Computed values

[r²SCAN] B2GaNi8 in #12: ε′(633 nm) = -7.5, ε_2 at 633 nm = 18
[r²SCAN] Mg4In3Bi in Pmma: ε′(633 nm) = -23, ε_2 at 633 nm = 20